Computed values

- alpha-Al2O3 [R-3c], Fe substituting for Al, 1 in 16: PBEsol+SOC net spin moment of the cell 4.995 μB, largest spin moment on one atom 3.991 μB, largest orbital moment on one atom, in size 0.018 μB
- Na2CdSnS4 [I-4]: HSE06 hybrid DFT theoretical smallest direct gap 3.047 eV
- CdSnSb2 [I-42d], (110) surface, 18.4 Å film: HISS+SOC theoretical band gap 0.59 eV
- tetragonal MgCd4S3Te2 [I-4m2, No. 119], (100) surface plane, 8.6 Å film: WC (remark: doubtful: it includes the strain energy of another functional's geometry) surface energy 0.33 J/m2
- hexagonal TiCoSi [P-62m, No. 189]: r2SCAN meta-GGA density of states within about 0.4 eV of the Fermi level 0.624 states/eV per atom
- hexagonal V4GaGeC2 [P-6m2, No. 187]: GGA-PBEsol elastic constant C33 324.4 GPa, elastic constant C44 161.6 GPa, Poisson's ratio (Hill average) 0.235, longitudinal speed of sound in a polycrystal 7.407 km/s, transverse speed of sound in a polycrystal 4.361 km/s, elastic Debye temperature 636.6 K
- orthorhombic Li3ClI2 [Imm2, No. 44]: GGA-PBEsol lowest optical phonon at the zone centre (negative if imaginary) 41.71 cm⁻¹
- TaWS2Se2, neutral Se vacancy (next to 1 Ta and 2 W) in a sheet, 36-atom cell: HSE06 hybrid DFT density of states within about 0.4 eV of the Fermi level 0.281 states/eV per atom